Calculated properties

Ge9SnSi2 in Cm; DFT-r2SCAN; energy of mixing ΔE_mix (reference states: Ge3Si and Ge3Sn, both in space group Cm) 11.07 meV/atom